Simulation summary

| Compound | System | Method | ΔE vs. the undeformed cell [meV/atom] | Half-trace of the in-plane stress tensor (compression negative) [GPa] |
|---|---|---|---|---|
| rutile-type O2Zr | +0.5% (001) biaxial strain | MACE-MPA-0+D3(BJ) (machine-learned potential) | 0.636 | 1.545 |